Simulation summary

* amorphous SiO2 with 4.1 × 10¹⁴ OH groups/cm², reaction (O)2ZrCl2* + H2O → (O)2ZrCl(OH)* + HCl (co-reactant's ligand exchange; following O-H* + ZrCl4 → O-ZrCl3* + HCl and then O-H* + O-ZrCl3* → (O)2ZrCl2* + HCl; the grafted Zr is bonded to two O and one OH of the surface), 1.45 nm² cell: HSE06-D3(BJ)//r2SCAN+rVV10 with a CCSD(T) cluster correction (remark: not checked against measurements; one patch of a glass that a learned potential made) reaction energy with reactants and products at infinite separation 0.44 eV, reaction energy from isolated reactants to adsorbed products (before desorption) -0.01 eV, gaseous product desorption energy 0.44 eV
* clean monoclinic HfO2(001) slab, surface Hf atom (bonded to 4 O, and to N of the adsorbate; 0.8 Å below the adsorbate-free surface's top heavy atom) beside intact adsorbed HfCp(NMe2)3, coverage 0.95 per nm²: PBEsol ΔSCF on r2SCAN+rVV10 geometries (remark: its lab check passed, but had no case like this; the surface is metastable, as it has a lower form; partly dissociated, with a bond stretched by over 18%; a bond of the surface opens; less sure, as electrons probably drifted into a level that the hole pulls down; less sure for a transition metal in a compound) Hf 4f7/2 binding energy shift relative to the substrate peak -0.09 eV
* chemisorbed H atom on cyclopentadienyl-modified Ir(211) (2.2 ligands/nm²), 1.82 nm² cell: r2SCAN+rVV10//rev-vdW-DF2 (remark: the same calculation in rev-vdW-DF2 missed its lab check on clean surfaces) H2(g)-referenced formation energy -0.69 eV
* aqueous reaction Si(NH2)2NH(SiH2NH)3 (ring cluster model of silicon nitride) + OH⁻ with Si–N cleavage at Si(NH2)2-NH, 3 further explicit waters, etchant at 1 mol/L, associative path: r2SCAN-D4/SMD//B3LYP-D4 (remark: this method missed its lab check) reactant-complex free energy at 25 °C, referenced to the free reactants 23.7 kJ/mol, ΔG of TS1 for Si-O bond formation at 25 °C with respect to the separate reactants 58.8 kJ/mol, Gibbs free energy change for forming the intermediate adduct from the separated reactants at 25 °C 26.9 kJ/mol, Gibbs energy of the Si–N cleavage/H-transfer transition state TS2 at 25 °C relative to the reactants at infinite separation 62.7 kJ/mol, relative Gibbs energy of the post-reaction complex (25 °C, separated reactants as zero) -30.6 kJ/mol
* Ge(100)-(2×1), with one Cl on each dimer atom, one impact of a neutral 25 eV Ar atom, incident along the normal, aimed at a point 0.1 Å from the highest atom, which is Cl, on a line that passes 0.10 Å from Cl 2.0 Å above the top and 0.69 Å from Ge at the top, slab at 0 K, at the moment of the greatest force on the projectile: PBEsol on r2SCAN geometries (remark: not checked against measurements; one trajectory, not a mean) PE vs. resting slab + distant projectile 13.34 eV
* hydroxylated w-ZnO(0001) with a bridging OH coverage of 5.6 nm⁻², surface O atom (bonded to 2 Zn, and to Zn of the adsorbate; 0.2 Å above the adsorbate-free surface's top heavy atom) beside the adsorbed product of the step O-ZnMe* + H2O → O-Zn(OH)* + CH4 (earlier: ZnMe2 binds at O-H and loses Me as CH4), coverage 0.92 per nm²: r2SCAN on r2SCAN+rVV10 geometries (remark: the slab has an unscreened polarization field; the product may have lower forms) Bader charge on O in the ground state -1.21 e, Bader charge on O in the core-hole state, including the charge of the hole -0.77 e
* amorphous In-Ga-Zn oxide (In:Ga:Zn = 4:1:1), O atom (neighbours In at 2.09 Å (which has 6 O), In at 2.10 Å (5 O), In at 2.11 Å (6 O)), defect-free, quenched sample 5: r2SCAN meta-GGA (remark: not checked against measurements; a learned potential made the glass) initial-state chemical shift of the O 1s binding energy from its mean in the defect-free film -0.35 eV
* grain-boundary diffusion of W along the (10-13)[1-210] symmetric tilt boundary of hcp Ru: RPBE (remark: the same calculation in r2SCAN missed its lab check) activation energy for diffusion along [1-210] (including any defect formation energy) 3.09 eV, activation energy for diffusion along [30-3-2] (including any defect formation energy) 4.68 eV, change in diffusion activation energy from bulk to boundary (direction of lowest activation energy) -1.81 eV, minimum Qgb plus segregation energy, relative to lattice diffusion -2.06 eV
* a-InGaZnO (In:Ga:Zn = 1:2:1), O atom (bonded to 3 In and 1 Ga; 3.41 Å from the defect) at an O vacancy (charge +2; the missing O was bonded to 1 In and 2 Zn; nearest metals Zn at 2.0 Å, In at 2.0 Å, Zn at 2.1 Å, Ga at 3.5 Å and In at 3.7 Å): r2SCAN meta-GGA (remark: not checked against measurements; a learned potential made the glass; includes a lasting rearrangement of the glass; without the cell's charged background, about 0.2 eV higher per unit of positive charge; with the core hole its sign may differ) initial-state chemical shift of the O 1s binding energy from its mean in the defect-free film 0.40 eV, O 1s binding energy shift in the initial-state approximation, relative to the same atom without the defect 0.20 eV
* monoclinic ZrO2 (space group P21/c), Se on O's site, on the O site with 4 Zr neighbours at a mean 2.21 Å, net spin 0 μB at charge +4 and 1 μB at charge +3, in a metastable form at charge +3: HISS (remark: it has rearranged away from the named sites; one charge is never the lowest (negative U); such values missed their lab check) vertical emission energy for radiative capture of an electron by the defect in charge state +4 0.71 eV, Franck-Condon photoionization energy for electron release from charge +3 5.10 eV
* alpha-Al2O3 (space group R-3c), Y on Al's site next to Zn on Al's site, charge +2, spin 3/2, about C1 symmetry, nucleus: Al with 6 O at 1.83 to 2.00 Å, 1.91 Å from the atom with the most spin: HSE06 hybrid DFT (remark: the ground state is unsure; the isotropic part lacks core polarization) ²⁷Al isotropic hyperfine coupling constant -8.34 MHz, b(²⁷Al) = (A∥ − A_iso)/2 0.38 MHz
* pseudomorphic Si0.5Ge0.5 on Si(001), Si atom (bonded to 1 H at 1.64 Å, 3 Si at 2.33 to 2.34 Å and 1 Ge at 2.56 Å; bonded to the added H; 0.4 Å into the Si0.5Ge0.5 from the interface) at interstitial H (charge -1; 0.5 Å into the Si from the interface) in a stack: PBEsol ΔSCF on HSE06 geometries (remark: atoms' shifts narrowly missed their lab check; one small model of the interface; the frozen core made Si's shifts 12% too large in test molecules) shift in the silicon 2p core-electron binding energy from its mean inside the pristine Si0.5Ge0.5 -0.42 eV, Si 2p core-level shift in the initial-state approximation, relative to the average for atoms inside the Si0.5Ge0.5 in the absence of the defect -0.49 eV, Si 2p core-level shift due to final-state screening, measured from the interior average of the Si0.5Ge0.5 with the defect absent 0.07 eV
* a-InGaZnO (In:Ga:Zn = 3:2:1), O atom (bonded to 4 In; 3.22 Å from the defect) at an O vacancy holding one H (charge -1; as H on metal; the missing O was bonded to 2 In, 1 Ga and 1 Zn; nearest metals Ga at 2.1 Å, In at 2.1 Å, Zn at 2.5 Å, In at 2.5 Å and In at 3.6 Å): r2SCAN meta-GGA (remark: such values missed their lab check; a learned potential made the glass; metals trap two of the electrons, and in HSE06 such forms are almost never as stable as charge +1; includes a lasting rearrangement of the glass) NQCC C_Q for ¹⁷O 2.34 MHz, EFG asymmetry parameter η 0.80
* amorphous In-Ga-Zn oxide (In:Ga:Zn = 2:3:1), O atom (bonded to 1 In and 2 Ga; 3.63 Å from the defect) at interstitial H (charge +1; as a hydroxyl; nearest metals Ga at 2.4 Å, Ga at 2.5 Å, Ga at 3.2 Å, Ga at 3.2 Å and In at 3.5 Å): r2SCAN meta-GGA (remark: not checked against measurements; a learned potential made the glass; includes a lasting rearrangement of the glass; without the cell's charged background, about 0.2 eV higher per unit of positive charge; with the core hole its sign may differ) initial-state chemical shift of the O 1s binding energy from its mean in the defect-free film -0.28 eV, O 1s binding energy shift in the initial-state approximation, relative to the same atom without the defect -0.04 eV
* complex of Hf(CH3)Cl3 with In(CH3)2Cl formed when HfCl4 and In(CH3)3 exchange ligands in the gas phase, singlet: r2SCAN-D4//ωB97X-D3(BJ) (remark: not checked against measurements) H − H(separated reactants) at 298 K -73.1 kJ/mol
* pristine tetragonal SrTiO3(001) with TiO2 termination, etch step CH2F2(g) → CH2F (on 1 O and 1 Ti) + F (on 1 Ti) (CH2F2 breaking its C-F bond), 1.21 nm² cell: r2SCAN+rVV10 Bader charge on the reacting Ti atom in the transition state 2.35 e, Bader charge on the reacting O atom in the transition state -1.25 e, Bader charge on the reacting C atom in the transition state 0.89 e, Bader charge on the reacting F atom in the transition state -0.66 e
* zincblende indium(III) phosphide, vacancy–magnesium defect pair (V_P–Mg_In), charge 0: r2SCAN meta-GGA (remark: the vacancy's electrons may be shared out unevenly) ⟨q_Bader⟩ over 3 In atoms at 5.1 Å from the defect centre 0.82 e, ⟨q_Bader⟩ over 2 P atoms at 5.3 Å from the defect centre -0.82 e, Bader partial charge q on one phosphorus atom lying 5.4 Å from the defect center -0.81 e
* periclase (magnesia), vacancy–titanium defect pair (V_Mg–Ti_Mg), charge +2, spin 1, about C2v symmetry, nucleus: O with 6 Mg at 2.08 to 2.14 Å, 2.94 Å from the atom with the most spin, mean of 2 alike: DD-PBE0 on HSE06 geometries (remark: HSE06, which gave the structure, may spread the hole too far) ¹⁷O hyperfine coupling (Axx + Ayy + Azz)/3 -1.24 MHz, ¹⁷O anisotropic HFCC A_aniso (A∥ = A_iso + 2A_aniso) -2.28 MHz, electric quadrupole interaction constant eQV_zz/h of O-17 -0.72 MHz, atomic spin population (Voronoi partitioning) 0.024 electrons
* Sc(N(CH3)2) adsorbed on Sc/Si-terminated ScSi(010) (axes c < a < b): rev-vdW-DF2 net charge of the adsorbed species by Bader analysis -0.07 e, ΔΦ_ads at an area of 1.16 nm² per adsorbate 0.06 eV, highest adsorbate normal-mode frequency (harmonic approximation) 2970 cm-1
* a-InGaZnO (In:Ga:Zn = 5:1:3), O atom (bonded to 1 In and 2 Zn; 3.88 Å from the defect) at interstitial H (charge -1; as a hydroxyl; nearest metals Zn at 2.6 Å, Zn at 2.6 Å, In at 2.6 Å, In at 2.6 Å and Ga at 2.7 Å): LAK on r2SCAN geometries (remark: such values missed their lab check; a learned potential made the glass; metals trap two of the electrons, and in HSE06 such forms are almost never as stable as charge +1; includes a lasting rearrangement of the glass) NQCC C_Q for ¹⁷O 4.10 MHz
* polar orthorhombic (Pca21) HfO2 with Y on 6.25% of the cation sites and Nb on 6.25% of the cation sites, (001) film at -2% biaxial strain, one quasi-random Hf28Y2Nb2O64 cell, uniform polarization reversal with the polar and spacer layers swapping roles: HSE06 on r2SCAN+rVV10 geometries (remark: not checked against measurements) transition-state energy for polarization switching, relative to the initial polar state 66.3 meV per formula unit
* LuAlSi (space group Cmcm), (101) top surface, current along [10-1], single crystal with fully diffuse surfaces: r2SCAN + a Boltzmann size-effect model (remark: not checked against measurements; its bulk resistivity comes from a calculation that missed its lab check) line resistivity at 295 K (5 nm CD, aspect ratio 1) 32.9 uOhm cm, line resistivity at 295 K (10 nm CD, aspect ratio 1) 23.6 uOhm cm, line resistivity at 295 K (20 nm CD, aspect ratio 1) 18.3 uOhm cm
* a-InGaZnO (In:Ga:Zn = 2:1:3), O atom (bonded to 2 In and 2 Zn; 2.98 Å from the defect) at interstitial H (charge -1; as H on metal; nearest metals Zn at 1.7 Å, Zn at 1.7 Å, Zn at 2.5 Å, Zn at 2.7 Å and In at 3.0 Å): r2SCAN meta-GGA (remark: such values missed their lab check; a learned potential made the glass; usually not the lowest form at this charge; includes a lasting rearrangement of the glass) NQCC C_Q for ¹⁷O 2.40 MHz, EFG asymmetry parameter η 0.41
* a-InGaZnO (In:Ga:Zn = 3:1:1), O atom (neighbours Ga at 1.90 Å (which has 5 O), In at 2.01 Å (4 O), In at 2.03 Å (5 O); 2.67 Å from the defect) at an O vacancy (charge 0; the missing O was bonded to 4 In; nearest metals In at 1.9 Å, In at 2.3 Å, In at 2.6 Å, In at 2.6 Å and In at 2.8 Å): r2SCAN ΔSCF (remark: not checked against measurements; a learned potential made the glass; it may ionize in a larger cell) core-electron binding energy shift ΔCEBE of O 1s from the O mean in the defect-free film -0.09 eV